a SrRuO<sub>3</sub>/t-BaTiO<sub>3</sub> (P4mm)/SrRuO<sub>3</sub> (001) junction with SrO-terminated electrodes at zero bias (short circuit) (17 cation layers, TiO<sub>2</sub>-terminated, -3% biaxial strain, cubic perovskite SrRuO<sub>3</sub> strained to match the film, abrupt interfaces, single domain) was studied in r2SCAN+rVV10 (remark: not checked against measurements; sensitive to spin; carriers spilled into the film in r2SCAN+rVV10, so barriers and fields reflect a pinned band edge, not the interface), where its out-of-plane electric field E<sub>z</sub> inside the film (negative if antiparallel to P) equals -4.3 MV/cm.
Within RPBE on r2SCAN+rVV10 geometries, a shorted capacitor of tetragonal (P4mm) BaTiO3 (001) between SrO-ended SrIrO3(001) electrodes (17 cation planes thick, ending in TiO2, cubic perovskite SrIrO3 strained to fit the film, abrupt single-domain model) (remark: not checked against measurements; a band edge may be pinned at the Fermi level) is found to have an out-of-plane electric field E<sub>z</sub> inside the film (negative if antiparallel to P) of -1.8 MV/cm.
Within r2SCAN+rVV10, (111)-oriented polar orthorhombic Hf<sub>0.5</sub>Zr<sub>0.5</sub>O<sub>2</sub> (space group Pca2_1) between short-circuited (0001)-oriented ruthenium electrodes (6 cation planes thick, ordered alloy, hcp Ru strained to fit the film, abrupt single-domain model, polarization counted from cubic fluorite, with 1 O added for each outermost cation at its top interface, polarized toward the top interface) (remark: not checked against measurements) is found to have an out-of-plane electric field E<sub>z</sub> inside the film (negative if antiparallel to P) of 5.2 MV/cm.
Within TASK on r2SCAN+rVV10 geometries, a shorted capacitor of polar (Pca21) HfO2 (001) between IrAl(110) electrodes (8 cation planes thick, CsCl-type IrAl strained to fit the film, abrupt single-domain model, polarization counted from cubic fluorite) (remark: not checked against measurements; sensitive to the k-mesh) is found to have an out-of-plane electric field E<sub>z</sub> inside the film (negative if antiparallel to P) of 0.0 MV/cm.
a SrRuO<sub>3</sub>/t-PbTiO<sub>3</sub> (P4mm)/SrRuO<sub>3</sub> (001) junction with RuO<sub>2</sub>-terminated electrodes at zero bias (short circuit) (17 cation planes thick, ending in PbO, cubic perovskite SrRuO3 strained to fit the film, abrupt single-domain model, with Ba in place of all the outermost cations at its top interface, polarized away from the top interface) was studied in LDA on r2SCAN+rVV10 geometries (remark: not checked against measurements; sensitive to spin; a band edge is near the Fermi level in r2SCAN+rVV10, so carriers may spill into the film), where its out-of-plane electric field E<sub>z</sub> inside the film (negative if antiparallel to P) equals -4.0 MV/cm.
a SrMoO<sub>3</sub>/t-KNbO<sub>3</sub> (P4mm)/SrMoO<sub>3</sub> (001) junction with MoO<sub>2</sub>-terminated electrodes at zero bias (short circuit) (17 cation layers, KO-terminated, cubic perovskite SrMoO<sub>3</sub> strained to match the film, abrupt interfaces, single domain) was studied in RPBE on r2SCAN+rVV10 geometries (remark: not checked against measurements; sensitive to the k-mesh; carriers spilled into the film in r2SCAN+rVV10, so barriers and fields reflect a pinned band edge, not the interface), where its out-of-plane electric field E<sub>z</sub> inside the film (negative if antiparallel to P) equals -1.3 MV/cm.
Within r2SCAN+rVV10, the SrVO<sub>3</sub>(001)/Pca2_1-HfO<sub>2</sub>(001)/SrVO<sub>3</sub>(001) heterostructure in short circuit with VO<sub>2</sub> electrode termination at both interfaces (8 cation planes thick, cubic perovskite SrVO3 strained to fit the film, abrupt single-domain model, polarization counted from cubic fluorite) (remark: not checked against measurements; the electrode is strained by up to 7.2%; an electrode reconstructed; sensitive to spin) is found to have an out-of-plane electric field E<sub>z</sub> inside the film (negative if antiparallel to P) of 3.5 MV/cm.
Within RPBE on r2SCAN+rVV10 geometries, wurtzite Al<sub>0.75</sub>Sc<sub>0.25</sub>N(0001) sandwiched between short-circuited B-terminated ZrB<sub>2</sub>(0001) electrodes (thickness 8 cation layers, zigzag-chain ordering of the minority cation, ZrB<sub>2</sub> in the AlB<sub>2</sub> structure strained to the film's in-plane lattice, single domain, abrupt interfaces) (remark: not checked against measurements) is found to have an out-of-plane electric field E<sub>z</sub> inside the film (negative if antiparallel to P) of 6.4 MV/cm.